Calculated properties

crystal; system; method; remark; result
ZnO/W(110) adsorption system; -; RPBE//rev-vdW-DF2; "the same calculation in rev-vdW-DF2 missed its lab check; some starts fell apart, so it may be short-lived"; reaction energy of formation from solid zinc, gaseous H₂O and gaseous H₂ -0.83 eV
Co(CO)(NO)(ads) on CoAl(110) with Al/Co termination; -; r2SCAN+rVV10//rev-vdW-DF2; "the same calculation in rev-vdW-DF2 missed its lab check; the energy of spin polarization is rev-vdW-DF2's; the slab's lower magnetic state isn't used"; formation energy E_f with respect to solid cobalt and gaseous CH₄, H₂O, NH₃ and H₂ 3.67 eV
CH₃NH adsorbed on the Si-terminated Mo₅Si₃(110) surface; -; RPBE//rev-vdW-DF2; the same calculation in rev-vdW-DF2 missed its lab check; formation energy relative to CH₄(g), NH₃(g) and H₂(g) 0.42 eV
Ti(N(CH3)2) adsorbed on Si-terminated C54-TiSi2(111); -; rev-vdW-DF2; this method missed its lab check; formation energy ΔEf with respect to solid titanium and gaseous CH₄, NH₃ and H₂ 0.27 eV
RhCl2 adsorbed on Rh(111) precovered with 15.9 Si per nm²; 1.01 nm² cell; optB88-vdW//rev-vdW-DF2; "the same calculation in rev-vdW-DF2 missed its lab check on clean surfaces; a bond is so stretched that an adsorbate may be little more than its pieces"; "reaction energy of formation from solid rhodium, gaseous HCl and gaseous H₂ -2.02 eV; shift in adsorption energy vs. the clean surface (positive if weaker) -0.65 eV"
F on O's site in amorphous In-Ga-Zn oxide (In:Ga:Zn = 1:3:2); at an O site originally bonded to Ga at 1.82 Å, Zn at 1.99 Å, Zn at 2.00 Å, Zn at 2.02 Å, Fermi level at the conduction band minimum, against ½F2 and ½O2; HISS; "a learned potential made the glass; not checked against measurements; one site in one model"; "ΔEf (charge +1) -0.19 eV; ΔEf (charge -1) 0.16 eV"
interstitial H in the SiO₂/Si(110) interface region; 2.2 Å into the Si from interface 1, bonded to 2 Si at charge +1, bonded to 1 Si at charge -1, Fermi level at the VBM of Si, against H2 molecules; HSE06; "one site in one model; not checked against measurements"; "ΔEf, charge state +1 0.47 eV; ΔEf, charge state 0 1.72 eV; ΔEf, charge state -1 2.34 eV"
N on O's site in amorphous InGaZnO4; at an O site originally bonded to Ga at 1.93 Å, Zn at 1.95 Å, Ga at 1.97 Å, Fermi level at the conduction band minimum, against ½N2 and ½O2; r²SCAN; "a learned potential made the glass; not checked against measurements, and a related check on crystals missed; one site in one model; includes a lasting rearrangement of the glass"; ΔEf (charge +1) 5.24 eV
an interstitial O2 molecule in amorphous In-Zn oxide (In:Zn = 5:1); at a site beside a void where it rests at charge 0 as a triplet O2 molecule, with O bonded to no metal, and O bonded to no metal, Fermi level at the conduction band minimum, against O2 gas; HSE06 (relaxed in HSE06); "a learned potential made the glass; not checked against measurements, and a related check on crystals missed; without dispersion; one site in one model"; "ΔEf (charge 0) 1.20 eV; ΔEf (charge -2) 0.28 eV"
O at an interstitial site in amorphous Ga-Zn oxide (Ga:Zn = 1:2 at. ratio); at a site where it rests at charge 0 as a peroxide ion, with O bonded to Ga at 1.90 Å, Zn at 2.08 Å, and O bonded to Zn at 1.92 Å, Zn at 1.98 Å, Fermi level at the conduction band minimum, against ½O2; HSE06 (relaxed in HSE06); "a learned potential made the glass; not checked against measurements, and a related check on crystals missed; one site in one model; a lower form of another sort isn't counted"; ΔEf (charge -1) -0.12 eV
interstitial molecular N₂ in amorphous indium zinc oxide (In:Zn = 1:2); at a site beside a void where it rests at charge 0 as an N2 molecule, with N bonded to In at 2.40 Å, and N bonded to Zn at 2.35 Å, Fermi level at the conduction band minimum, against N2 gas; r²SCAN; "a learned potential made the glass; not checked against measurements; without dispersion; one site in one model"; ΔEf (charge 0) 1.27 eV
interstitial H near the interface of h-BN on monolayer MoS2; 3.6 Å into the h-BN from interface 2, bonded to 1 N at charge +1, bonded to 2 B at charge -1, Fermi level at the VBM of monolayer MoS2, against H2 molecules; r2SCAN+rVV10; "one site in one model; includes a wider rearrangement of the stack; not converged with the cell's size; not checked against measurements"; ΔEf, charge state +1 -0.32 eV